First-principles data

| crystal | space group | theory | result |
|---|---|---|---|
| CaIr₂Si₂ | P4/nmm | r²SCAN | electronic density of states at the Fermi level N(EF) 0.41 per eV per atom |
| TlSr₃RhO₆ | R3̄c | HSE06 | calculated band-gap energy 1.9 eV |
| Sc₄Pd₁₅In | P4/mmm | r²SCAN | Re(ε) at 633 nm 18; imaginary part of the dielectric function at 633 nm 24 |
| Zr₂CuAuGa₂ | P3m1 | r²SCAN | shortest Cu–Ga bond length 2.50 Å; shortest Au–Ga bond length 2.53 Å; shortest Zr–Cu bond length 2.82 Å; shortest Zr–Ga bond length 2.86 Å |
| CsHgPo | Immm | r2SCAN+rVV10 | mean net atomic charge of Cs from Bader analysis 0.75 e; mean net atomic charge of Hg from Bader analysis -0.10 e; mean net atomic charge of Po from Bader analysis -0.64 e |
| RaTiTeO₆ | P3̄1c | r²SCAN | energy above the convex hull 0.0 meV atom⁻¹; atomization energy per atom 5.25 eV/atom; density 5.84 g/cc; E_form (SOC) -2.414 eV/atom |
| KCoHfS₃ | P2₁/m | r²SCAN | ΔEf -1.4 eV/atom |
| La₃Pt₄Al₂ | C2/m | r²SCAN | electron occupation of the 5d subshell per lanthanum atom 2.1; La 5d-band center vs. EF (occupied states) -2.86 eV; electron occupation of the 4f subshell per lanthanum atom 0.2; La 4f-band center vs. EF (occupied states) -2.39 eV; electron occupation of the 5d subshell per platinum atom 9.0; Pt 5d-band center vs. EF (occupied states) -3.52 eV |
| PuZrAs₂ | R3̄m | r²SCAN | unscreened plasma frequency 0.60 eV; Fermi-surface rms average of vF 1.44 ×10⁵ m/s; ρ0λ product 261 ×10⁻¹⁶ Ω m²; smallest intraband plasma frequency 0.25 eV; maximum plasma frequency 0.72 eV; ρλ product along the best axis 191 ×10⁻¹⁶ Ω m² |
| La₂Te | I4/mmm | r2SCAN+rVV10 | small-sphere absorption in water over the 400–700 nm range 32 μm²/μm³; small-sphere absorption in water over the 700–1350 nm range 5.4 μm²/μm³ |
| magnesium telluride | Pmmn | r2SCAN+rVV10 shifted to the HSE06 gap | refractive index at 589 nm for light polarized along a 2.37; nb(589 nm) 2.42; index of refraction along c at a wavelength of 589 nm 2.35 |
| Ni₂PtIn | I4/mmm | r²SCAN | ΔEf -0.2 eV/atom |
| PdPtSbO₆ | C2/c | r2SCAN shifted to the HSE06 gap | nb(589 nm) 2.85; refractive index (589 nm, 6° from c) 3.59; refractive index at 589 nm for light polarized almost perpendicular to the bc plane 3.66 |
| silver antimony disulfide | Pnma | r²SCAN | elastic stiffness C44 11.7 GPa; elastic stiffness C55 7.3 GPa; elastic stiffness C66 14.9 GPa |
| CoGa₃ | P4₂/mnm | r²SCAN | elastic stiffness C11 225 GPa; elastic stiffness C12 66.0 GPa; elastic stiffness C13 74.1 GPa; elastic stiffness C33 155 GPa; elastic stiffness C44 77.2 GPa; elastic stiffness C66 74.5 GPa |
| Rb₂PbCdF₆ | Fm3̄m | r2SCAN shifted to the HSE06 gap | direct-transition absorption onset at α = 10 × 10⁴ cm⁻¹ 5.71 eV; α_direct at λ = 589 nm 0.00 per μm; ideal solar cell efficiency for a 0.5 μm thick absorber with direct absorption only 0.0 % |